Simulation summary

monoclinic Y3LuGaB3 (space group Cm) by r²SCAN → average volume per atom 18.4 A^3/atom